Calculated properties

Calculations on Sn on Hf's site next to interstitial O in monoclinic HfO2 in P21/c (charge 0, on the O site with 3 Hf at 2.04 to 2.14 Å, atom: Hf with 8 O at 2.07 to 2.28 Å, 2.2 Å from the defect) with DFT (r2SCAN) yield a Bader charge of Hf (ground state) of 2.66 e and a change in the Bader charge of Hf (from the perfect crystal) of 0.01 e.

Calculations on a Hf atom (in Cl2Hf; bonded to 2 Cl, and to 2 O of the surface) of the adsorbed product of the step O-H* + O-HfCl3* → (O)2HfCl2* + HCl (earlier: HfCl4 binds at O-H and loses Cl as HCl) on α-cristobalite SiO2(101) with 4.9 single silanols per nm² (coverage 0.61 per nm²) with r²SCAN on r²SCAN+rVV10 geometries (remark: the product may have lower forms) yield a Bader charge of Hf (ground state) of 2.48 e, a Bader charge of Hf (with the core hole, counting its charge) of 2.57 e and an adsorbate's gain of Bader electrons with the core hole (which overstates the charge transfer) of 0.44.

With r²SCAN on r²SCAN+rVV10 geometries, we obtain for a Hf atom (in C2H10HfN3; bonded to 3 N, and to 3 N of the surface) of the adsorbed product of the step N-Hf(NH2)(NMe2)2* + NH3 → N-Hf(NH2)2(NMe2)* + HNMe2 (earlier: Hf(NMe2)4 binds at N-H and loses NMe2 as HNMe2, then NH3 replaces the grafted group's NMe2 with NH2, releasing HNMe2) on β-Si3N4(0001) surface with 6.0 NH2 and 6.0 NH groups per nm² (surface coverage 0.67 nm⁻²) (remark: the product may have lower forms) a Bader charge of Hf (ground state) of 2.44 e, a Bader charge of Hf (with the core hole, counting its charge) of 2.47 e and an adsorbate's gain of Bader electrons with the core hole (which overstates the charge transfer) of 0.38.

With DFT (r2SCAN), we obtain for carbon incorporated on the oxygen sublattice complexed with carbon incorporated on the oxygen sublattice in HZO in Pc, monoclinic (polar orthorhombic phase, Hf and Zr in alternate (001) planes, charge -2, on the O site with 2 Hf at 2.12 to 2.24 Å and 2 Zr at 2.15 to 2.26 Å and the O site with 2 Zr at 2.03 to 2.16 Å and 1 Hf at 2.13 Å, atom: Hf with 5 O at 2.04 to 2.20 Å and 2 C at 2.15 to 2.24 Å, 2.1 Å from the defect) a Bader charge of Hf (ground state) of 2.43 e and a change in the Bader charge of Hf (from the perfect crystal) of -0.23 e.

With r²SCAN on r²SCAN+rVV10 geometries, we obtain for a Hf atom (in Cl2Hf; bonded to 2 Cl, and to 2 O of the surface) of the adsorbed product of the step O-H* + O-HfCl3* → (O)2HfCl2* + HCl (earlier: HfCl4 binds at O-H and loses Cl as HCl) on OH- and H-passivated Si(100)-2×1 (one of each per dimer, OH lining one side of the row and H the other) (surface coverage 0.85 nm⁻²) (remark: the product may have lower forms; less sure, as electrons probably drifted into a level that the hole pulls down) a Bader charge of Hf (with the core hole, counting its charge) of 2.48 e and an adsorbate's gain of Bader electrons with the core hole (which overstates the charge transfer) of 0.53.

Calculations on a Hf atom (in Cl2HHfO; bonded to O and 2 Cl, and to 3 O of the surface) of the adsorbed product of the step O-HfCl3* + H2O → O-HfCl2(OH)* + HCl (earlier: HfCl4 binds at O-H and loses Cl as HCl) on amorphous Ta2O5 with 4.7 OH per nm² (coverage 0.79 per nm²) with r²SCAN on r²SCAN+rVV10 geometries (remark: one small patch, and a learned potential made the glass; the surface is metastable, as it has a lower form; the product may have lower forms) yield a Bader charge of Hf (ground state) of 2.58 e, a Bader charge of Hf (with the core hole, counting its charge) of 2.67 e and an adsorbate's gain of Bader electrons with the core hole (which overstates the charge transfer) of 0.39.

Calculations on a Hf atom (bonded to 4 Cl, and to 2 O of the surface) of intact adsorbed HfCl4 on bare m-ZrO2(-111) surface (surface coverage 0.75 nm⁻²) with r²SCAN on r²SCAN+rVV10 geometries (remark: partly dissociated, with a bond stretched by over 18%) yield a Bader charge of Hf (ground state) of 2.47 e, a Bader charge of Hf (with the core hole, counting its charge) of 2.50 e and an adsorbate's gain of Bader electrons with the core hole (which overstates the charge transfer) of 0.43.

Calculations on a Hf atom (bonded to 5 O at 1.89 to 2.12 Å; 3.5 Å from the defect's centre; 3.4 Å into the amorphous HfO2 from the electrode's outer plane) at La on Hf's site (2.9 Å into the amorphous HfO2 from the electrode's outer plane) in a stack of TiN(001)/a-HfO2/TiN(001) MIM structure with 5.2 added oxygen atoms per nm² with DFT (r2SCAN) (remark: one small model of the interface; the stack has a lower, rebuilt form; includes a wider rearrangement of the stack; atoms move off their sites) yield a Bader charge of Hf (ground state) of 2.66 e and a gain of electrons on the atom with a core hole (in the bands within about 1 eV of the Fermi level) of 0.04.

Calculations on Hf_Al at the (110) APB in nickel monoaluminide in Pm-3m, cubic (fault vector 1/2[1-11], slid laterally off the ideal configuration) with DFT (r2SCAN) yield a Bader charge of Hf (on the site nearest the fault plane) of 1.41 e, a distance from Hf to its nearest atom (on the site nearest the fault plane) of 2.518 Å, a Bader charge of Hf (far from the fault) of 1.49 e, a distance from Hf to its nearest atom (far from the fault) of 2.545 Å and a relaxation volume (far from the fault) of 9.4 Å³.

With rev-vdW-DF2, we obtain for one Hf atom on a free-standing 1H-TaS2 monolayer with a top-bottom S vacancy pair at the closest possible separation (where the atom settles on the sheet) a Bader charge of Hf of 1.13 e, a Hirshfeld moment of Hf of 0.00 μB, a net spin moment of 0 μB, a shortest Hf-S distance of 2.41 Å and a shortest Hf-Ta distance of 2.78 Å.

With r²SCAN on r²SCAN+rVV10 geometries, we obtain for a Hf atom (in C10H9ClHf; bonded to 10 C and Cl, and to 3 W of the surface) of reacted HfCp2Cl2 (split into C10H9ClHf (on W), H (on W) and Cl (on W)) on clean (110) surface of tungsten (surface coverage 0.88 nm⁻²) (remark: other products may be lower) a Bader charge of Hf (ground state) of 1.80 e, a Bader charge of Hf (with the core hole, counting its charge) of 1.43 e and an adsorbate's gain of Bader electrons with the core hole (which overstates the charge transfer) of 1.15.

Calculations on a Hf atom (in Cl3Hf; bonded to 3 Cl, and to 3 O of the surface) of the adsorbed product of the step HfCl4 → HfCl3* + Cl* on bare r-TiO2(110) (rutile phase) (surface coverage 0.87 nm⁻²) with r²SCAN on r²SCAN+rVV10 geometries (remark: the product may have lower forms) yield a Bader charge of Hf (ground state) of 2.50 e, a Bader charge of Hf (with the core hole, counting its charge) of 2.57 e and an adsorbate's gain of Bader electrons with the core hole (which overstates the charge transfer) of 0.46.